Computed values

| Formula | Symmetry | System | Theory | Result |
|---|---|---|---|---|
| RuZrLiSb | F$\bar{4}$3m, cubic | - | PBEsol | wavenumber of the lowest-lying optical phonon at the Brillouin zone centre (negative if imaginary) 175.9 cm⁻¹; isotropic average of the lattice thermal conductivity tensor at room temperature 18.10 W/m-K; isotropic average of the lattice thermal conductivity tensor at room temperature in the absence of isotopic disorder 19.73 W/m-K; mean clamped-ion dielectric constant 18.28; long-wavelength index of refraction (isotropic average) 4.276; birefringence n$_{∥}$ − n$_{⊥}$ relative to the optic axis 0.000 |
| AuV | Pmma, orthorhombic | - | LDA | wavenumber of the lowest-lying optical phonon at the Brillouin zone centre (negative if imaginary) 80.27 cm⁻¹ |
| AuLa$_{2}$Ge | Fm$\bar{3}$m, cubic | - | HSE06 | wavenumber of the lowest-lying optical phonon at the Brillouin zone centre (negative if imaginary) 39.09 cm⁻¹ |
| Rh$_{5}$Ti | Cmmm, orthorhombic | +2% uniaxial strain along [001] | HSE06 | wavenumber of the lowest-lying optical phonon at the Brillouin zone centre (negative if imaginary) 123.0 cm⁻¹ |
| SiGe | P3m1, trigonal | at 3 GPa | LDA | wavenumber of the lowest-lying optical phonon at the Brillouin zone centre (negative if imaginary) 58.98 cm⁻¹ |
| MgPbSeTe | R3m, rhombohedral | - | PET-MAD-S 1.6 (machine-learned potential) | wavenumber of the lowest-lying optical phonon at the Brillouin zone centre (negative if imaginary) 58.63 cm⁻¹ |
| Li$_{2}$CsN | P1, triclinic | - | PBEsol | wavenumber of the lowest-lying optical phonon at the Brillouin zone centre (negative if imaginary) 66.40 cm⁻¹ |
| TaCr2Mn | F-43m | - | r2SCAN | wavenumber of the lowest-lying optical phonon at the Brillouin zone centre (negative if imaginary) 228.5 cm⁻¹ |
| In$_{2}$NAs | P3m1, trigonal | - | PBEsol | wavenumber of the lowest-lying optical phonon at the Brillouin zone centre (negative if imaginary) 23.60 cm⁻¹ |
| Na2ThP2 | P-3m1 | - | PBEsol | wavenumber of the lowest-lying optical phonon at the Brillouin zone centre (negative if imaginary) 124.6 cm⁻¹; mean clamped-ion dielectric constant 9.733; long-wavelength index of refraction (isotropic average) 3.120 |
| CuTiMg$_{2}$ | I4/mmm, tetragonal | - | HSE06 | wavenumber of the lowest-lying optical phonon at the Brillouin zone centre (negative if imaginary) 85.58 cm⁻¹ |
| SnBaO$_{3}$ | C2/m, monoclinic | - | r2SCAN+rVV10 | wavenumber of the lowest-lying optical phonon at the Brillouin zone centre (negative if imaginary) 57.46 cm⁻¹ |